First-principles data

NiY6Te5 (C2/m, monoclinic) by r2SCAN+rVV10 → elastic constant (C11) 98.3 GPa, elastic constant (C12) 27.9 GPa, elastic constant (C13) 34.5 GPa, elastic constant (C22) 99.8 GPa, elastic constant (C23) 34.8 GPa, elastic constant (C33) 89.6 GPa
L10 AlMn by r²SCAN → width of hyperbolic range 0.00 eV, mean interband ε2 from 800 to 2500 nm 34
Sc4As3Te (P63/mmc) by r²SCAN → shear modulus 57.2 GPa, Young's modulus 140 GPa, Poisson ratio 0.23, density 5.10 g/cm³, hydrostatic bulk modulus 85.4 GPa, universal anisotropy index 0.14
HgCd5O6 (C2/m) by r²SCAN → elastic constant (C11) 203 GPa, elastic constant (C12) 116 GPa, elastic constant (C13) 114 GPa, elastic constant (C22) 210 GPa, elastic constant (C23) 115 GPa, elastic constant (C33) 208 GPa
Ti4CuGe3 (I4/mcm) by r²SCAN → field gradient Vzz (Ti) -1.91 ×10²¹ V/m², field gradient's asymmetry (Ti) 0.61, quadrupole coupling size (Ti) 11.4 MHz, highest NQR line (Ti) 2.35 MHz, field gradient Vzz (Cu) -2.07 ×10²¹ V/m², field gradient's asymmetry (Cu) 0.00
La2AgAu3Si4 (P-4m2) by r²SCAN → shear modulus 44.6 GPa, Young's modulus 118 GPa, Poisson ratio 0.32, density 9.14 g/cm³, hydrostatic bulk modulus 111 GPa, universal anisotropy index 0.20
Li2Pd3B (P4332) by r²SCAN → field gradient Vzz (Li) -0.12 ×10²¹ V/m², field gradient's asymmetry (Li) 0.00, quadrupole coupling size (Li) 0.120 MHz, highest NQR line (Li) 0.060 MHz, field gradient Vzz (Pd) -8.43 ×10²¹ V/m², field gradient's asymmetry (Pd) 0.82
AgTiF6 (C2/m) by r2SCAN+rVV10 → electron mass (along b) 20 m_e, electron mass (at 4° from c) 34 m_e
ordered YTe0.5S0.5 (R-3m, rhombohedral) by r2SCAN+rVV10 (remark: metallic, and in good metals electrons carry most of the heat) → electronic thermal conductivity by Wiedemann Franz at 300 K (r2SCAN) 12 W/(m K), bulk over shear modulus 1.96, longitudinal sound speed 4.91 km/s, transverse sound speed 2.70 km/s, mean sound speed 3.01 km/s, Debye temperature 308 K, minimum lattice thermal conductivity 0.68 W/(m K)
VNa8As4 (Fd-3m, cubic) by r²SCAN → magnetic moment 0.08 μB per atom
stibnite (Sb2S3) by r2SCAN+SOC → r2SCAN gap with the coupling 1.43 eV; vs experiment: band gap 1.72 eV (stibnite)
Ir5NiSc2B2 (P4/mbm, tetragonal) by r²SCAN → field gradient Vzz (Sc) -1.16 ×10²¹ V/m², field gradient's asymmetry (Sc) 0.13, quadrupole coupling size (Sc) 6.19 MHz, highest NQR line (Sc) 1.32 MHz, field gradient Vzz (Ni) 3.95 ×10²¹ V/m², field gradient's asymmetry (Ni) 0.00
Nb2FeS4 (P-3m1, trigonal) by r2SCAN+rVV10 → plasma frequency 2.32 eV, rms Fermi velocity 3.32 ×10⁵ m/s, resistivity times mean free path 31.6 ×10⁻¹⁶ Ω m², lowest plasma frequency 0.30 eV, highest plasma frequency 2.84 eV, resistivity times mean free path along best axis 21.2 ×10⁻¹⁶ Ω m²
ScTiSnN (P63mc) by HSE → computed band gap with spin-orbit coupling 0.00 eV
ZrTaNi2 (Amm2) by r²SCAN → elastic constant (C11) 269 GPa, elastic constant (C12) 159 GPa, elastic constant (C13) 145 GPa, elastic constant (C22) 242 GPa, elastic constant (C23) 121 GPa, elastic constant (C33) 273 GPa
ScYOSe2 (P4/nmm, tetragonal) by r²SCAN → mean Bader charge (Y) 2.17 e, mean Bader charge (Sc) 1.79 e, mean Bader charge (O) -1.41 e, mean Bader charge (Se) -1.27 e